LDA gives antiperovskite Ca3SnO (+0.75% uniaxial strain along [001]) a lowest optical phonon at the zone centre (negative if imaginary) of 117.2 cm⁻¹.

r²SCAN predicts that cubic perovskite rubidium trifluorozincate (Pm-3m) (+1% biaxial strain in the (110) plane) (remark: doubtful) has a hole mass (harmonic mean over directions) of 1.245 m_e.

r2SCAN+rVV10 predicts that TiS2 (titanium disulphide) (P-3m1) (+2% biaxial strain in the (0001) plane) has a lowest optical phonon at the zone centre (negative if imaginary) of 136.4 cm⁻¹.

PBEsol predicts that orthorhombic indium(II) sulfide (Pnnm) (started as P21/c) has an energy of formation of -0.55 eV/atom. Experimentally, InS (Pnnm) has a formation enthalpy of -138.1 kJ/mol (298.15 K).

LDA predicts that AgAu5Sn2 (Pm) has an energy of formation of -0.08 eV/atom.

r²SCAN gives PbH2 (lead(II) hydride) (Fm-3m) a volume of 14.7 Å³/atom.

r²SCAN gives CeNiSn (P63/mmc) (at 1 GPa) (remark: doubtful: the gap is so narrow that the bands may be crossed or inverted) a calculated smallest direct gap of 0.108 eV.

GW (G0W0@PBE) predicts that YAlBN3 (P3m1) has a calculated smallest direct gap of 2.849 eV.